{"compound": "amorphous SiO2 with 4.1 OH per nm²", "system": "reaction [C4H9O3P]H* + Hf(OtBu)4 → [C4H9O3P]Hf(OtBu)3* + tBuOH (Hf(OtBu)4 = tetrakis(tert-butoxo)hafnium) at a full inhibitor layer of butylphosphonic acid (bound by BuPO3H2 + OH* → PC4H10O3* + H2O; 3.4 per nm²), less one molecule per cell,, 1.45 nm² cell, gas at 10 Pa", "method": "transition-state theory on r2SCAN+rVV10", "remark": "not checked against measurements; a chelated product may be lower; an upper limit; one patch of a glass that a learned potential made; the slab has a lower form; with estimated vibrations", "Arrhenius activation energy of the gaseous product's desorption step, 250 °C [eV]": 0.72, "log10(A_des / s⁻¹) for the gaseous product at 250 °C": 17.4, "log10 k in s⁻¹ for the product desorption step at 250 °C": 10.4}
{"compound": "β-Si3N4(0001) with 6.0 OH and 6.0 NH per nm², carrying the product of Ru(dmbd)(CO)3 → Ru(dmbd)(CO)2* + CO", "system": "reaction Ru(dmbd)(CO)2* + H2 → Ru(dmbd)(CO)2(H2) (which leaves the surface), 1.50 nm² cell, gas at 10 Pa", "method": "transition-state theory on r2SCAN+rVV10", "remark": "not checked against measurements; the slab has a lower form", "Arrhenius activation energy of the gaseous product's desorption step, 250 °C [eV]": 0.50, "log10(A_des / s⁻¹) for the gaseous product at 250 °C": 17.4, "log10 k in s⁻¹ for the product desorption step at 250 °C": 12.6}
{"compound": "amorphous Al2O3 with 7.2 OH per nm²", "system": "reaction C2H5S* + H2 → EtSH + H* at a full inhibitor layer of ethanethiol (bound by EtSH + OH* → C2H5S* + H2O; 4.5 per nm²), 1.11 nm² cell, gas at 10 Pa", "method": "transition-state theory on r2SCAN+rVV10", "remark": "this method missed its lab check on layers' densities and losses; one patch of a glass that a learned potential made; the slab has a lower form", "Arrhenius activation energy of the gaseous product's desorption step, 250 °C [eV]": 0.62, "log10(A_des / s⁻¹) for the gaseous product at 250 °C": 16.6, "log10 k in s⁻¹ for the product desorption step at 250 °C": 10.7}
{"compound": "hydroxylated m-HfO2(-111) (2.3 terminal OH/nm², 2.3 bridging OH/nm²)", "system": "reaction OH* + aniline → NHPh* + H2O, 1.31 nm² cell, gas at 10 Pa", "method": "transition-state theory on ωB97M-V//r2SCAN+rVV10", "remark": "not checked against measurements; with estimated vibrations", "Arrhenius activation energy of the gaseous product's desorption step, 250 °C [eV]": 1.00, "log10 k in s⁻¹ for the product desorption step at 250 °C": 6.9}